DFT results

crystal & system & theory & remark & initial-state chemical shift of the O 1s binding energy from its mean in the defect-free film [eV] & initial-state O 1s core-level binding energy shift relative to the same atom in the defect-free structure [eV] \\
\hline
amorphous InGaZnO4 & O atom (bonded to 1 Ga and 2 Zn; 3.22 Å from the defect) at interstitial H (charge +1; as a hydroxyl; nearest metals Zn at 2.4 Å, Ga at 2.5 Å, In at 2.8 Å, In at 2.9 Å and Zn at 2.9 Å) & r2SCAN & not checked against measurements; a learned potential made the glass; includes a lasting rearrangement of the glass; without the cell's charged background, about 0.2 eV higher per unit of positive charge; with the core hole its sign may differ & -0.19 & 0.02 \\